crystal & space group & case & method & net atomic charge of Er from Bader analysis, defect charge state -1 [e] \\
\hline
1T-HfS2 & P-3m1 & Er on Hf's site & r²SCAN+rVV10 & 1.90 \\